First-principles data

AlN (P63/mmc) was studied in DD-r2SCANH, where its difference between the lowest direct and fundamental band gaps (E_dir − E_g) in DD-r2SCANH equals 0.38 eV.
ordered NaBr0.5Cl2.5 (C2/m, No. 12) was studied in DD-r2SCANH with spin-orbit coupling, where its difference between the lowest direct and fundamental band gaps (E_dir − E_g) in DD-r2SCANH equals 0.00 eV.